Compound & Symmetry & System & Method & Calculated minimum vertical band gap [eV] \\
\hline
ordered Hf$_{0.25}$Zr$_{0.75}$S$_{2}$ & R-3m, rhombohedral & two-dimensional (2D) nanosheet, 3L & DFT-LDA & 0.610 \\